First-principles data

At the PET-OMAD-S+D3(BJ) (machine-learned potential) level, SnSi3S4Te4 (P1) shows a ΔHf of -0.3 eV/atom.
According to r2SCAN, Si5Ge (P3m1) has a highest Γ-point phonon frequency of the simulation cell of 506.6 1/cm.
According to PBEsol, RbAgH2Br4 (I222) has a Debye temperature derived from elastic moduli of 129.2 K.
According to AM05, Mg6Ga3SiGe2 (C2) (remark: doubtful: it includes the strain energy of another functional's geometry) has a ΔHf of -0.1 eV/atom.
At the HSE06 level, Na4CsI5 (Immm) shows a mean atomic volume of 40 Å³ per atom.
At the HSEsol level, Hf2Zr2As (P-3m1) shows a mean atomic volume of 22 Å³ per atom.
According to PBEsol, TaNbCo4Al6 (I4/mmm) (-0.5% (100) biaxial strain) has a lowest zone-center optical phonon frequency (negative if imaginary) of 121.1 1/cm.
At the HSE06 level, BaSrCu2Cr2As4 (C222) shows a ΔHf of -0.7 eV/atom.